r2SCAN meta-GGA run on GaAs (F-43m) with P replacing 1.56% of the As atoms (3.4×10²⁰ cm⁻³), without spin-orbit coupling, periodic arrangement of neutral dopant atoms, undoped bulk r2SCAN cell dimensions (remark: not checked against measurements) finished: number of free carriers per dopant in the host's bands = 0.00
TASK on r²SCAN+rVV10 geometries run on Re-doped 2H-WSe2 (P63/mmc) with 3.12% of W sites substituted (5.0×10²⁰ cm⁻³), bulk van der Waals crystal, ordered neutral dopants, lattice fixed at undoped-host r2SCAN+rVV10 values, mm2 (C2v) site, without spin-orbit coupling (remark: not checked against measurements; another form is close in energy, and other methods may prefer it; one dopant per cell can't show mixed charge states) finished: number of free carriers per dopant in the host's bands = 0.00
r2SCAN meta-GGA run on 3C-SiC (F-43m) with Mn on 3.12% of the C sites (1.5×10²¹ cm⁻³), periodic array of neutral dopants, at the undoped r2SCAN lattice, site symmetry m, no spin-orbit coupling (remark: not checked against measurements; another form is close in energy, and other methods may prefer it; one dopant per cell can't show mixed charge states) finished: number of free carriers per dopant in the host's bands = 0.00
TASK on r²SCAN geometries run on anatase-phase TiO2 (space group I41/amd) with 1.56% of the Ti atoms replaced by Ge (4.6×10²⁰ cm⁻³), without spin-orbit coupling, periodic arrangement of neutral dopant atoms, undoped bulk r2SCAN cell dimensions (remark: not checked against measurements) finished: number of free carriers per dopant in the host's bands = 0.00
TASK on r²SCAN geometries run on monoclinic β-Ga2O3 (C2/m) with 4.17% of the Ga atoms replaced by Se (1.6×10²¹ cm⁻³), neutral dopants periodically arranged on Cs sites with 4-fold oxygen coordination, undoped lattice constants from r2SCAN, SOC omitted (remark: not checked against measurements; another form is close in energy, and other methods may prefer it; one dopant per cell can't show mixed charge states) finished: number of free carriers per dopant in the host's bands = 0.00
TASK on r²SCAN+rVV10 geometries run on HfS2 (P-3m1) with V on 11.1% of the Hf sites (1.7×10²¹ cm⁻³), bulk layered crystal, periodic array of neutral dopants, at the undoped r2SCAN+rVV10 lattice, no spin-orbit coupling (remark: not checked against measurements; one dopant per cell can't show mixed charge states) finished: number of free carriers per dopant in the host's bands = 0.00
LAK on r²SCAN geometries run on P63mc AlN containing 1.3×10²¹ cm⁻³ of Te_N substitutional defects (2.78% of N sites), neutral dopant array, unrelaxed cell (undoped r2SCAN lattice), site symmetry m, SOC off (remark: not checked against measurements; one dopant per cell can't show mixed charge states) finished: number of free carriers per dopant in the host's bands = 0.00
r2SCAN meta-GGA run on 3C-SiC (F-43m) at a substitutional Pb doping level of 7.6×10²⁰/cm³ (1.56% of C sites), without spin-orbit coupling, periodic arrangement of neutral dopant atoms, undoped bulk r2SCAN cell dimensions (remark: not checked against measurements) finished: number of free carriers per dopant in the host's bands = 0.00
HSE06 on r²SCAN geometries run on 4H-SiC (space group P6₃mc) in which S replaces 6.25% of the C atoms (3.0×10²¹ cm⁻³), neutral dopant in a periodic supercell, hexagonal site with 4 Si neighbors, undoped r2SCAN lattice parameters, 3m site symmetry, without SOC (remark: not checked against measurements; the structure may be peculiar to so small a cell; another form is close in energy, and other methods may prefer it; one dopant per cell can't show mixed charge states) finished: number of free carriers per dopant in the host's bands = 0.00